Calculated properties

According to CCSD(T)//ωB97X-D3(BJ), the gas-phase ion-pair formation e⁻ + CoCl2(NCMe) → CoCl(NCMe)⁺ + Cl⁻ + e⁻ (NCMe: acetonitrile) (remark: not checked against measurements) has a thermodynamic threshold (T = 0 K) of 7.12 eV.
At the CCSD(T)//ωB97X-D3(BJ) level, the gas-phase dissociative ionization e⁻ + GaF3(NCMe) → GaF2(NCMe) + F⁺ + 2 e⁻ (NCMe: acetonitrile) (remark: not checked against measurements) shows a thermodynamic threshold (T = 0 K) of 23.09 eV.